Calculated properties

r²SCAN+rVV10 run on Hg₂CrTa₂Se₆ (C2/m, monoclinic) finished: density of states at the Fermi energy = 0.22 per eV per atom
r2SCAN run on Sr₂IrPtAl₄ (Amm2, orthorhombic) finished: interband part of Im ε(ω) at a photon energy of 3 eV = 6.9, interband part of Im ε(ω) at a photon energy of 5 eV = 5.0
r2SCAN run on NbV₅Ga₂ (Pbam, orthorhombic) finished: Ga quadrupolar coupling constant CQ (absolute value) = 8.50 MHz, Ga NQR frequency ν_NQR (highest line) = 4.27 MHz
r2SCAN run on Pt2SnSb (Pmma) finished: G = 42.2 GPa, modulus of elasticity = 115 GPa, Poisson ratio (ν) = 0.36, volumetric mass density = 12.7 g/cm³, K = 140 GPa, universal elastic anisotropy (AU) = 0.63
HSE06 run on Cs₃Ho₃PuS₈ (R-3m, rhombohedral) (remark: 4f levels left out) finished: calculated band gap = 1.94 eV
r²SCAN+rVV10 shifted to the HSE06 gap run on C₂₄H₃₄N₂O₁₀ (P-1, triclinic) finished: lowest photon energy with direct absorption coefficient α_dir ≥ 1 μm⁻¹ = 3.91 eV, calculated absorption onset energy minus bandgap = 0.01 eV, lowest photon energy with direct absorption coefficient α_dir ≥ 10 μm⁻¹ = 3.91 eV, 589 nm absorption coefficient due to k-conserving transitions = 0.00 per μm, ideal PCE at 0.5 μm absorber thickness (direct transitions only) = 0.1 %
r²SCAN+rVV10 run on (C₄H₆O₂N₂)(C₄H₄O₄) (P-1, triclinic) finished: ⟨V_Bader⟩(C) = 7.2 Å^3, ⟨V_Bader⟩(H) = 4.0 Å^3, ⟨V_Bader⟩(O) = 16.5 Å^3, ⟨V_Bader⟩(N) = 13.1 Å^3
r2SCAN run on Zr₆Ir₅Cu (Immm, orthorhombic) finished: real part of the relative permittivity at 633 nm = -5.7, imaginary part of the dielectric constant at a wavelength of 633 nm = 15
r2SCAN run on BaCuMgSe₃ (Cmcm, orthorhombic) finished: ρλ product along the least favorable axis = 61.7 ×10⁻¹⁶ Ω m²
HSE06 run on MnPt₃Se₈ (R-3m, rhombohedral) finished: calculated band gap = 0.16 eV
r²SCAN+rVV10 run on SrZrBi (P4/nmm, tetragonal) finished: 4d-projected electron count per Zr site in the occupied bands = 3.2, Zr 4d-band center vs. EF (occupied states) = -1.22 eV, 6s-projected electron count per Bi site in the occupied bands = 1.7, Bi 6s-band center vs. EF (occupied states) = -11.27 eV, 6p-projected electron count per Bi site in the occupied bands = 4.3, Bi 6p-band center vs. EF (occupied states) = -2.87 eV
r²SCAN+rVV10 run on K₂AlP₂S₇ (C2/m, monoclinic) finished: Al quadrupolar coupling constant CQ (absolute value) = 5.85 MHz, Al NQR frequency ν_NQR (highest line) = 1.75 MHz
r2SCAN run on FeNiRh₄ (Pmmm, orthorhombic) finished: density of states at the Fermi energy = 1.18 per eV per atom
r²SCAN+rVV10 run on C₁₂H₁₆Br₂N₂Na₂O₇S₂ (C2, monoclinic) finished: hull distance = 292 meV per atom, cohesive energy per atom = 4.42 eV/atom, volumetric mass density = 2.01 g/cm³
r2SCAN run on Rb₃K₂IrO₆ (C2/m, monoclinic) finished: 2p-projected electron count per O site in the occupied bands = 5.0, O 2p-band center vs. EF (occupied states) = -2.38 eV
r2SCAN run on Pr5Ru19P12 (P-62m) finished: bulk modulus B = 213 GPa